Calculated properties

* 4H-SiC [P63mc], Mg on Si's site next to interstitial C, 4H polytype, charge -2, Cs symmetry: RPBE at r²SCAN's lattice d(C–C) at the defect 1.342 Å